Calculated properties

When Ba2ZnO3 [Immm] (+2% uniaxial strain along [100], other dimensions held) is calculated with GLLB-SC (remark: doubtful), the direction-averaged hole mass m_h (harmonic mean) is 1.833 mₑ.